DFT results

With PBEsol+U+D3(BJ), we obtain for LuGeBi in Cmcm a V/N of 23 A^3/atom.
Calculations on ordered Ga0.75Al0.25P0.25As0.75 in No. 160 (under biaxial strain of -2.4% in the (11-20) plane) with DFT-HSE06 yield a V/N of 22 A^3/atom.
With DFT-PBEsol, we obtain for ordered AlP0.625Sb0.375 in No. 6 (under biaxial strain of +2.25% in the (010) plane) a V/N of 24 A^3/atom.
With BEEF-vdW, we obtain for rubidium vanadium chloride (RbVCl6) in No. 148 a V/N of 29 A^3/atom.